First-principles data

one-shot HSE06 on r2SCAN+rVV10 orbitals and geometries gives a slab model of the monoclinic HfO2 (001) surface (P21/c, free-standing, 4 cation layers) (unpassivated) (remark: not checked against measurements; the k-mesh can miss a band edge) a mean ionization potential (IP) of the top and bottom surfaces of 8.18 eV, an average electron affinity (EA) of the top and bottom surfaces of 2.77 eV and a computed band gap (counting any surface states) of 5.4 eV.
r2SCAN+rVV10 predicts that a free-standing (-111) film of 5 cation layers cut from monoclinic (P21/c) ZrO2 (with 1 HF taken up on each face per 44 Å² cell) (remark: not checked against measurements; sensitive to the arrangement of H; the k-mesh can miss a band edge) has a mean ionization potential (IP) of the top and bottom surfaces of 6.82 eV, an average electron affinity (EA) of the top and bottom surfaces of 2.53 eV and a computed band gap (counting any surface states) of 4.3 eV.